{"compound": "Cu2O(100) with 5.6 bridging OH per nm² (a model of copper's native oxide)", "system": "bis(ethylcyclopentadienyl)ruthenium adsorbed on a full inhibitor layer of ethanol (bound by EtOH + OH* → C2H5O* + H2O; 5.6 per nm²), 1.43 nm² cell", "method": "rev-vdW-DF2//r2SCAN+rVV10", "remark": "not checked against measurements", "molecular adsorption energy (negative if bound) [eV]": -0.49}
{"compound": "gas-phase dissociative electron attachment e⁻ + PEt3 → PEt2 + C2H5⁻", "method": "ωB97M-V//ωB97X-D3(BJ)", "remark": "not checked against measurements", "thermochemical threshold energy at 0 K [eV]": 3.28}
{"compound": "otherwise H-passivated Ge(110) surface", "system": "reaction PH3(g) → PH2* + H* (dissociative adsorption) at two bonded surface atoms (bare Ge and bare Ge), 1.36 nm² cell", "method": "r2SCAN+rVV10", "remark": "this method missed its lab check on barriers", "activation barrier (from the adsorbed state) [eV]": 0.81, "transition-state energy (relative to the separated reactants) [eV]": -0.06, "reverse barrier [eV]": 1.59}
{"compound": "Al–Ni pair (neutral atoms, isolated)", "system": "lowest electronic state found, relative to the separate atoms", "method": "scalar-relativistic CCSD(T)", "remark": "not checked against measurements", "interaction energy (2 Å apart) [eV]": -1.839}
{"compound": "reaction cyclo[C(CH2CH3)CH2CHCHCHCH]* → PhEt* + H* on Mo(111)", "system": "PhEt: ethylbenzene", "method": "optB88-vdW//rev-vdW-DF2", "remark": "not checked against measurements", "reaction energy (each species adsorbed separately) [eV]": -0.45}
{"compound": "NaBi", "space_group": "P4/mmm", "system": "r2SCAN structure", "method": "r²SCAN", "remark": "without dispersion, so weakly bound layers or chains may lie too far apart; the lattice has imaginary phonons at 295 K in one or more functionals", "ballistic conductance per area (across the (001) plane) [×10¹⁵ S/m²]": 0.227, "ballistic conductance per area (across the (100) plane) [×10¹⁵ S/m²]": 0.656, "ballistic conductance per area (across the (110) plane) [×10¹⁵ S/m²]": 0.747, "ballistic conductance per area (across the (101) plane) [×10¹⁵ S/m²]": 0.560, "ballistic conductance per area (across the (111) plane) [×10¹⁵ S/m²]": 0.695}
{"compound": "underdense amorphous InGaZnO4 of density 4.75 g/cm³", "system": "Zn atom (bonded to 3 O; 3.20 Å from the defect) at interstitial H (charge +1; as a hydroxyl; nearest metals Ga at 2.4 Å, Zn at 2.5 Å, Zn at 2.7 Å, Zn at 2.7 Å and Zn at 3.2 Å)", "method": "r²SCAN", "remark": "such values missed their lab check; a learned potential made the glass", "quadrupole coupling C_Q of ⁶⁷Zn [MHz]": 56.6, "field-gradient asymmetry η": 0.13}
{"compound": "reaction of Al(CH3)2Cl with N2H4 to form Al(NH2NH)(CH3)Cl and CH4 in the gas phase", "method": "PW6B95-D3(BJ)//ωB97X-D3(BJ)", "reaction enthalpy at 298 K [kJ/mol]": -106.8}
{"compound": "monoclinic ZrO2", "space_group": "P21/c", "system": "niobium atom occupying a zirconium lattice site, in its lowest form at each charge", "method": "HSE06", "remark": "the supercell may bias an open shell's anisotropy; not checked against measurements", "slope of the formation energy with tensile biaxial strain in the (001) plane (charge -1, Fermi level at the valence band top) [meV/%]": -55, "slope of the formation energy with tensile strain under uniaxial stress along [100] (charge -1, Fermi level at the valence band top) [meV/%]": -47}
{"compound": "bare CoSi2(111), ending in a Si-Co-Si trilayer", "system": "C atom (bonded to 2 H, C and S) of intact adsorbed BuSH, coverage 0.91 per nm²", "method": "r2SCAN+rVV10", "bond length C-H [Å]": 1.09, "bond length C-C [Å]": 1.52, "bond length C-S [Å]": 1.85, "height above the adsorbate-free surface's top heavy atom [Å]": 2.8}
{"compound": "reaction Hacac* → acac* + H* on Ni/Si-terminated NiSi(111)", "system": "Hacac: acetylacetone (enol), acac: acetylacetonate", "method": "r2SCAN+rVV10//rev-vdW-DF2", "remark": "not checked against measurements", "reaction energy (each species adsorbed separately) [eV]": -1.19}
{"compound": "[AlBr(CH3CH(CH2)CH3)3] adsorbed on Al3Ti(110) terminated by a layer of Al atoms", "method": "RPBE//rev-vdW-DF2", "remark": "the same calculation in rev-vdW-DF2 missed its lab check", "formation energy (against Al(s), HBr(g), CH4(g) and H2(g)) [eV]": 8.76}